DFT results

Compound & Symmetry & Functional & Bader volume averaged over Rb sites [Å3] & Bader volume averaged over Cd sites [Å3] & Bader volume averaged over Pu sites [Å3] & Bader volume averaged over Br sites [Å3] \\
\hline
RbCdPuBr6 (rubidium cadmium plutonium bromide) & P-31c & r²SCAN+U & 30.6 & 17.2 & 21.7 & 42.3 \\